Crystal  Space group  Functional  Atomic volume [Å^3/atom]
tetragonal TiWCu₂Ge₄  P4mm, No. 99  GGA-PBEsol  14.4